- sodium zinc oxide (Na2Zn2O3) in P43212: GLLB-SC calculated direct band gap 3.533 eV
- Ni3Fe intermetallic in Fm-3m: SevenNet-l3i5 (machine-learned potential) formation energy per atom 0.00 eV atom⁻¹
- aluminum titanium oxide (Al2TiO5) in Cmc21, +2% strain applied along the [010] axis: DFT-PBEsol a-axis length 3.603 angstrom, unit-cell parameter b 9.640 angstrom, c-axis length 9.517 angstrom, mass density 3.653 g cm⁻³, mean distance to the closest neighbouring atom 1.860 angstrom, shortest Ti–neighbor distance in the first coordination shell 1.832 angstrom; vs experiment: unstrained Al2TiO5 (orthorhombic, Cmcm): density 3.67 g/cm³ (298 K)
- cobalt nickel silicide (Co3NiSi8) in Pm-3m, -1% strain applied along the [110] axis: DFT-PBEsol near-Fermi-level density of states (DOS, window half-width ≈ 0.4 eV) 0.291 states/eV per atom, energy difference ΔE with respect to the unstrained lattice 0.835 meV atom⁻¹, uniaxial stress (tension positive) -2.064 GPa